{"formula": "Nb6RuIn", "sg": "Pm-3", "xc": "r2SCAN", "electron–phonon coupling constant λ": 0.63, "partial λ of the lowest three phonon branches relative to λ_tot [%]": 14, "critical temperature for superconductivity [K]": 3.8, "anisotropic superconducting transition temperature [K]": 4.4, "Tc (McMillan) [K]": 4.1, "Tc^AD [K]": 4.2}
{"formula": "Ta2CrB2", "sg": "P4/mbm", "xc": "r2SCAN", "electron–phonon coupling constant λ": 0.20, "partial λ of the lowest three phonon branches relative to λ_tot [%]": 14, "critical temperature for superconductivity [K]": 0.00, "anisotropic superconducting transition temperature [K]": 0.00, "γ (with electron-phonon mass enhancement) [mJ/(K² mol of formula units)]": 4.2, "spin-summed Fermi-level DOS [per eV per atom]": 0.30}
{"formula": "HfZr2C3", "sg": "P-3m1", "xc": "PBEsol + SOC", "electron–phonon coupling constant λ": 0.16, "partial λ of the lowest three phonon branches relative to λ_tot [%]": 16, "critical temperature for superconductivity [K]": 0.00, "anisotropic superconducting transition temperature [K]": 0.00, "γ (with electron-phonon mass enhancement) [mJ/(K² mol of formula units)]": 2.0, "spin-summed Fermi-level DOS [per eV per atom]": 0.12}
{"formula": "Ti6C2N", "sg": "P42/mnm", "xc": "r2SCAN", "electron–phonon coupling constant λ": 0.37, "partial λ of the lowest three phonon branches relative to λ_tot [%]": 7, "critical temperature for superconductivity [K]": 0.31, "anisotropic superconducting transition temperature [K]": 0.37, "Tc (McMillan) [K]": 0.35, "Tc^AD [K]": 0.36}
{"formula": "SrPdP", "sg": "P63/mmc", "xc": "r2SCAN", "electron–phonon coupling constant λ": 0.47, "partial λ of the lowest three phonon branches relative to λ_tot [%]": 33, "critical temperature for superconductivity [K]": 0.72, "anisotropic superconducting transition temperature [K]": 1.1, "Tc (McMillan) [K]": 0.83, "Tc^AD [K]": 0.84}
{"formula": "CaAu4Cd2", "sg": "I4/mmm", "xc": "r2SCAN", "electron–phonon coupling constant λ": 0.35, "partial λ of the lowest three phonon branches relative to λ_tot [%]": 30, "critical temperature for superconductivity [K]": 0.00, "anisotropic superconducting transition temperature [K]": 0.00, "γ (with electron-phonon mass enhancement) [mJ/(K² mol of formula units)]": 6.5, "spin-summed Fermi-level DOS [per eV per atom]": 0.29}
{"formula": "ω-Zr", "xc": "r2SCAN", "electron–phonon coupling constant λ": 0.56, "partial λ of the lowest three phonon branches relative to λ_tot [%]": 40, "critical temperature for superconductivity [K]": 1.9, "anisotropic superconducting transition temperature [K]": 2.1, "Tc (McMillan) [K]": 2.1, "Tc^AD [K]": 2.1, "experiment": "superconducting temperature 0.65 K (ω, magnetic); Zr (hcp, P63/mmc): electron–phonon coupling constant 0.41 (by McMillan's formula, Coulomb pseudopotential taken as 0.13)"}
{"formula": "ScPd6Sb", "sg": "P4/mmm", "xc": "r2SCAN", "electron–phonon coupling constant λ": 0.35, "partial λ of the lowest three phonon branches relative to λ_tot [%]": 41, "critical temperature for superconductivity [K]": 0.00, "anisotropic superconducting transition temperature [K]": 0.00, "γ (with electron-phonon mass enhancement) [mJ/(K² mol of formula units)]": 8.0, "spin-summed Fermi-level DOS [per eV per atom]": 0.31}
{"formula": "Ni2Ga2Al", "sg": "P-3m1", "xc": "r2SCAN", "electron–phonon coupling constant λ": 0.17, "partial λ of the lowest three phonon branches relative to λ_tot [%]": 21, "critical temperature for superconductivity [K]": 0.00, "anisotropic superconducting transition temperature [K]": 0.00, "γ (with electron-phonon mass enhancement) [mJ/(K² mol of formula units)]": 3.4, "spin-summed Fermi-level DOS [per eV per atom]": 0.25}
{"formula": "LaIr2GeSi", "sg": "I4mm", "xc": "r2SCAN", "electron–phonon coupling constant λ": 0.25, "partial λ of the lowest three phonon branches relative to λ_tot [%]": 30, "critical temperature for superconductivity [K]": 0.00, "anisotropic superconducting transition temperature [K]": 0.00, "γ (with electron-phonon mass enhancement) [mJ/(K² mol of formula units)]": 4.3, "spin-summed Fermi-level DOS [per eV per atom]": 0.29}
{"formula": "HfTi2N", "sg": "Cmmm", "xc": "PBEsol + SOC", "electron–phonon coupling constant λ": 0.20, "partial λ of the lowest three phonon branches relative to λ_tot [%]": 36, "critical temperature for superconductivity [K]": 0.00, "anisotropic superconducting transition temperature [K]": 0.00, "γ (with electron-phonon mass enhancement) [mJ/(K² mol of formula units)]": 4.2, "spin-summed Fermi-level DOS [per eV per atom]": 0.37}
{"formula": "AuSn", "sg": "Pnma", "xc": "r2SCAN", "electron–phonon coupling constant λ": 0.77, "partial λ of the lowest three phonon branches relative to λ_tot [%]": 27, "critical temperature for superconductivity [K]": 2.6, "anisotropic superconducting transition temperature [K]": 2.6, "Tc (McMillan) [K]": 2.8, "Tc^AD [K]": 2.9, "experiment": "AuSn (B8_1, P63/mmc): superconducting temperature 1.25 K"}
{"formula": "PrRu2Ge2", "sg": "I4/mmm", "xc": "r2SCAN", "electron–phonon coupling constant λ": 0.27, "partial λ of the lowest three phonon branches relative to λ_tot [%]": 33, "superconducting critical temperature Tc in the absence of 4f moments [K]": 0.00, "Tc (anisotropic gap, no 4f moments) [K]": 0.00, "γ (with electron-phonon mass enhancement) [mJ/(K² mol of formula units)]": 6.0, "spin-summed Fermi-level DOS [per eV per atom]": 0.40}
{"formula": "Zr5Sn3B", "sg": "P63/mcm", "xc": "PBEsol + SOC", "electron–phonon coupling constant λ": 0.37, "partial λ of the lowest three phonon branches relative to λ_tot [%]": 19, "critical temperature for superconductivity [K]": 0.15, "anisotropic superconducting transition temperature [K]": 0.16, "Tc (McMillan) [K]": 0.16, "Tc^AD [K]": 0.17}
{"formula": "YNiGa", "sg": "Pnma", "xc": "r2SCAN", "electron–phonon coupling constant λ": 0.51, "partial λ of the lowest three phonon branches relative to λ_tot [%]": 32, "critical temperature for superconductivity [K]": 0.92, "anisotropic superconducting transition temperature [K]": 0.97, "Tc (McMillan) [K]": 1.1, "Tc^AD [K]": 1.1}
{"formula": "tetragonal YC2", "sg": "I4/mmm", "xc": "r2SCAN", "electron–phonon coupling constant λ": 0.57, "partial λ of the lowest three phonon branches relative to λ_tot [%]": 58, "critical temperature for superconductivity [K]": 3.1, "anisotropic superconducting transition temperature [K]": 3.3, "Tc (McMillan) [K]": 3.7, "Tc^AD [K]": 3.8, "experiment": "superconducting temperature 3.88 K"}
{"formula": "SmCuIn", "sg": "P-62m", "xc": "r2SCAN", "electron–phonon coupling constant λ": 0.32, "partial λ of the lowest three phonon branches relative to λ_tot [%]": 30, "superconducting critical temperature Tc in the absence of 4f moments [K]": 0.00, "Tc (anisotropic gap, no 4f moments) [K]": 0.00, "γ (with electron-phonon mass enhancement) [mJ/(K² mol of formula units)]": 4.3, "spin-summed Fermi-level DOS [per eV per atom]": 0.46}
{"formula": "SrAlSi", "sg": "P-6m2", "xc": "r2SCAN", "electron–phonon coupling constant λ": 0.74, "partial λ of the lowest three phonon branches relative to λ_tot [%]": 61, "critical temperature for superconductivity [K]": 4.7, "anisotropic superconducting transition temperature [K]": 5.1, "Tc (McMillan) [K]": 5.0, "Tc^AD [K]": 5.2, "experiment": "SrAlSi (phase not stated): superconducting temperature 5.1 K"}
{"formula": "CsCl-type CaPd", "sg": "Pm-3m", "xc": "r2SCAN", "electron–phonon coupling constant λ": 0.14, "partial λ of the lowest three phonon branches relative to λ_tot [%]": 70, "critical temperature for superconductivity [K]": 0.00, "anisotropic superconducting transition temperature [K]": 0.00, "γ (with electron-phonon mass enhancement) [mJ/(K² mol of formula units)]": 1.8, "spin-summed Fermi-level DOS [per eV per atom]": 0.33}
{"formula": "Sr2NiCuSb2", "sg": "P-6m2", "xc": "PBEsol + SOC", "electron–phonon coupling constant λ": 0.20, "partial λ of the lowest three phonon branches relative to λ_tot [%]": 24, "critical temperature for superconductivity [K]": 0.00, "anisotropic superconducting transition temperature [K]": 0.00, "γ (with electron-phonon mass enhancement) [mJ/(K² mol of formula units)]": 7.6, "spin-summed Fermi-level DOS [per eV per atom]": 0.45}
{"formula": "HfMn2Al5", "sg": "I4/mmm", "xc": "PBEsol", "λep (minority spin)": 0.25, "transport EPC parameter in the minority spin channel": 0.24}
{"formula": "fluorite-type NiSi2", "xc": "r2SCAN", "electron–phonon coupling constant λ": 0.27, "partial λ of the lowest three phonon branches relative to λ_tot [%]": 74, "critical temperature for superconductivity [K]": 0.00, "anisotropic superconducting transition temperature [K]": 0.00, "γ (with electron-phonon mass enhancement) [mJ/(K² mol of formula units)]": 2.4, "spin-summed Fermi-level DOS [per eV per atom]": 0.27}
{"formula": "Sc2Ni2In", "sg": "P4/mbm", "xc": "r2SCAN", "electron–phonon coupling constant λ": 0.28, "partial λ of the lowest three phonon branches relative to λ_tot [%]": 14, "critical temperature for superconductivity [K]": 0.00, "anisotropic superconducting transition temperature [K]": 0.00, "γ (with electron-phonon mass enhancement) [mJ/(K² mol of formula units)]": 6.9, "spin-summed Fermi-level DOS [per eV per atom]": 0.46}
{"formula": "Ca2IrAl3", "sg": "P63/mmc", "xc": "r2SCAN", "electron–phonon coupling constant λ": 0.41, "partial λ of the lowest three phonon branches relative to λ_tot [%]": 11, "critical temperature for superconductivity [K]": 0.48, "anisotropic superconducting transition temperature [K]": 0.66, "Tc (McMillan) [K]": 0.55, "Tc^AD [K]": 0.56}